Calculated properties

r²SCAN+rVV10 gives monoclinic CaMnCl6 (C2) a mean distance from Cl to its nearest neighbour of 2.283 Å.

rVV10 gives monoclinic Pt2BrCl5I2 (Cm) a mean distance from Cl to its nearest neighbour of 2.392 Å and a mean distance from Br to its nearest neighbour of 2.586 Å.

GGA-PBEsol predicts that Cs2PuBr5Cl (Cm) has a mean distance from Cl to its nearest neighbour of 2.557 Å and a mean distance from Br to its nearest neighbour of 2.729 Å.

r²SCAN+rVV10 gives monoclinic CaMnBr4Cl2 (C2) a mean distance from Cl to its nearest neighbour of 2.273 Å and a mean distance from Br to its nearest neighbour of 2.466 Å.